Formula  Space group  Case  Theory  Result
Zn₃InGaO₆  R3m  O-site F (F_O), Wyck. 3a, frac. coords. 0 0 0.57  r2SCAN with HSE06 band edges  transition level above valence band (+1/0) 2.77 eV; transition level below conduction band (+1/0) 0.03 eV
monoclinic HfO₂  -  F–La defect pair (Fᵢ–La_Hf)  HSE06  net spin moment (charge -2) 0 μB
BAs  F4̄3m  N diffusing interstitially, zinc-blende, -1 charge state  r²SCAN  migration barrier (in all three dimensions) 1.44 eV
Cu₃Sn  I4/mmm  (001) face, 2 Cu termination above CuSn and, on the other side, CuSn termination above 2 Cu  r²SCAN  mean surface energy 1.18 J/m²; mean tensile surface stress averaged over directions 0.6 N/m
VO₂(A)  P4/ncc  (001) face, VO₂ termination above VO₂  r2SCAN+U  filled surface states above valence top 0.27 eV; tensile surface stress averaged over directions 2.2 N/m
HfPd  Pm3̄m  (111) face, half a plane of Hf termination above Pd  r²SCAN  work function 3.33 eV
NbFeSb  F-43m  (111) surface, ending in Sb over Fe  r²SCAN  work function 4.75 eV
CdSb₂  Pna2₁  (100) face, CdSb termination above 2 Sb  r2SCAN+rVV10  outer atoms move out from slab middle (Sb) 0.24 Å; outer atoms move out from slab middle (Cd) -0.53 Å